DFT results

Co3Sr [R-3m], in the SrCu3 lattice by DFT (r2SCAN) -> density of states N(E) averaged over approximately EF ± 0.2 eV 0.514 states/eV per atom, avg. Fermi velocity vF 4.964 10⁵ m/s, spin polarization P close to the Fermi level -39.24 %, largest atomic spin magnetic moment 1.860 μB
Ga2In [I4/mmm], +3% biaxial strain parallel to (001) by DFT (PBEsol) (remark: doubtful: the k-mesh, or the interpolation on it, may be too coarse) -> cell volume per atom 21.2 A^3/atom